r²SCAN+rVV10 predicts that ZrO₂:Ca (Pca2₁, 6.25% cation-site substitution, 3.12% of O sites vacant for charge balance) ((001) thin film under +2% epitaxial strain, equal biaxial, one Zr₃₀Ca₂O₆₂ SQS supercell, single-domain, Cartesian 1 along the longest lattice vector of the polar cell, 3 along +P with fluorite as the zero of polarization) (remark: not checked against measurements; the polar phase is strongly distorted; functionals disagree widely) has a piezoelectric strain coefficient d33,f of a clamped thin film, normal to the film plane of -7.37 pm/V. r²SCAN+rVV10 predicts that HfO₂:Mg (Pca2₁, 6.25% cation-site substitution, 3.12% of O sites vacant for charge balance) ((001) thin film under -2% epitaxial strain, equal biaxial, one Hf₃₀Mg₂O₆₂ SQS supercell, single-domain, Cartesian 1 along the longest lattice vector of the polar cell, 3 along +P with fluorite as the zero of polarization) (remark: not checked against measurements) has a piezoelectric strain coefficient d33,f of a clamped thin film, normal to the film plane of -0.14 pm/V. PBEsol gives polar orthorhombic (Pca21) ZrO2 with Sr on 6.25% of the cation sites and W on 6.25% of the cation sites (stress-free, one quasi-random Zr28Sr2W2O64 cell, single domain, axis 1 the long one and 3 along the polarization as counted from fluorite) (remark: not checked against measurements) a d33,f of a substrate-clamped film along the c axis of -5.65 pm/V. LDA gives (Ca, Si)-codoped w-GaN with Ca on 8.33% and Si on 8.33% of cation sites (single-domain (0001) epitaxial film, 0% biaxial strain, alloy modeled by one Ga₄₀Ca₄Si₄N₄₈ SQS) (remark: the same calculation in r2SCAN+rVV10 missed its lab check) a piezoelectric strain coefficient d33,f of a clamped thin film, normal to the film plane of 2.44 pm/V. PBEsol gives polar orthorhombic (Pca21) ZrO2 with Si on 3.12% of the cation sites and Ce on 3.12% of the cation sites (stress-free, one quasi-random Zr30SiCeO64 cell, single domain, axis 1 the long one and 3 along the polarization as counted from fluorite) (remark: not checked against measurements) a d33,f of a substrate-clamped film along the c axis of -4.78 pm/V. r²SCAN predicts that HfO₂:Lu (Pca2₁, 6.25% cation-site substitution, 1.56% of O sites vacant for charge balance) ((001) thin film under +2% epitaxial strain, equal biaxial, one Hf₃₀Lu₂O₆₃ SQS supercell, single-domain, Cartesian 1 along the longest lattice vector of the polar cell, 3 along +P with fluorite as the zero of polarization) (remark: not checked against measurements) has a piezoelectric strain coefficient d33,f of a clamped thin film, normal to the film plane of -5.37 pm/V. PBEsol predicts that ZrO₂:Sc (Pca2₁, 12.5% cation-site substitution, 3.12% of O sites vacant for charge balance) ((111) thin film under 0% epitaxial strain, equal biaxial, one Zr₂₈Sc₄O₆₂ SQS supercell, single-domain, Cartesian 1 along the longest lattice vector of the polar cell, 3 along +P with fluorite as the zero of polarization) (remark: not checked against measurements; functionals disagree widely) has a piezoelectric strain coefficient d33,f of a clamped thin film, normal to the film plane of 1.86 pm/V. LDA gives La,Ta-codoped polar orthorhombic Hf₀.₅Zr₀.₅O₂ (Pca2₁) with 6.25% La and 6.25% Ta on the cation sites ((001) thin film under +2% epitaxial strain, equal biaxial, one Hf₁₄Zr₁₄La₂Ta₂O₆₄ SQS supercell, single-domain, Cartesian 1 along the longest lattice vector of the polar cell, 3 along +P with fluorite as the zero of polarization) (remark: not checked against measurements) a piezoelectric strain coefficient d33,f of a clamped thin film, normal to the film plane of -7.24 pm/V. PBEsol predicts that Al,Mo-codoped polar orthorhombic Hf₀.₅Zr₀.₅O₂ (Pca2₁) with 12.5% Al and 6.25% Mo on the cation sites (at zero stress, single quasirandom Hf₁₃Zr₁₃Al₄Mo₂O₆₄ supercell without domain walls, tensor axes: 1 long axis, 3 along P (P = 0 in fluorite)) (remark: not checked against measurements) has a d33,f of a substrate-clamped film along the c axis of -6.29 pm/V.